tetragonal AlAsO₄ (aluminum arsenate) (I4̄) / CHGNet 0.3.0 (machine-learned potential) (remark: without LO-TO splitting) / highest-frequency Γ mode without LO–TO splitting: 887 1/cm
rock-salt hafnium carbide (Fm3̄m), ε_[001] = +2%, uniaxial / PBEsol (remark: without LO-TO splitting) / highest-frequency Γ mode without LO–TO splitting: 476 1/cm